{"formula": "Y2PdCd", "sg": "P4/mmm", "xc": "BEEF-vdW", "formation enthalpy [eV per atom]": -0.60}
{"formula": "ordered Mg0.25Cd0.25Zn0.5S", "sg": "I-42m", "case": "+1.5% strain applied along the [110] axis", "xc": "r2SCAN", "ε(0)": 8.2}
{"formula": "SrMg2PAs", "sg": "I4mm", "xc": "PBEsol", "G_Hill [GPa]": 12.19, "Young's modulus (Voigt–Reuss–Hill average) [GPa]": 33.64, "C11 [GPa]": 112.6, "C12 [GPa]": 13.83, "C13 [GPa]": 23.05}
{"formula": "Ga7P4N3", "sg": "R3m", "xc": "HSE06", "remark": "doubtful: it includes the strain energy of another functional's geometry", "formation enthalpy [eV per atom]": -0.24}